Formula & Symmetry & Case & Method & Remark & Result \\
\hline
Ga1 Nb1 Pd1(110) surface & I4mm & 12.3 Å thin film & hybrid DFT (HSE06) & - & WF 4.26 eV \\
As2 Pd7 Sb2 Zn1 & C2/m & Al incorporated on the Zn sublattice, 1-in-4 replacement & DFT-PBEsol & - & ΔE_sub -1.38 eV \\
Pd4 Sb4 Zr3 & I-42m & - & hybrid DFT (HSE06) & - & a-axis length 6.319 Å; unit-cell edge length c 12.47 Å; mass per unit volume 7.911 g cm⁻³; average nearest-neighbor distance ⟨d_NN⟩ 2.704 Å; average nearest-neighbor distance around Zr (CN = 4) 2.697 Å \\
Ga4BP5 & R3m & neutral P vacancy (site 1 of 5), 40-atom cell & PBEsol+D3 & doubtful: the moment doesn't fit the electron count, so bands are partly filled on this k-mesh & total spin moment per cell 0.778 μB; maximum site-projected spin moment 0.174 μB \\
Ag1 Co3(11-20) surface & P-6m2 & 7.7 Å thin film & hybrid DFT (HSE06) & - & DOS near E_F (about ±0.2 eV) 0.235 states/eV per atom; near-E_F spin polarization -6.96 %; maximum site-projected spin moment 2.193 μB \\
SnGeSe4 & P-42c & - & hybrid DFT (HSE06) & - & theoretical maximum bandgap in the neighbourhood of the Fermi energy 1.498 eV; theoretical energy of the lowest unoccupied state relative to the highest occupied state 1.498 eV \\
C1 Hf1 N3 Ti3 & Amm2 & - & DFT-PBEsol & - & DOS near E_F (about ±0.4 eV) 0.348 states/eV per atom \\
La3Bi2Te & P-3m1 & - & MS0 & - & DOS near E_F (about ±0.2 eV) 0.392 states/eV per atom \\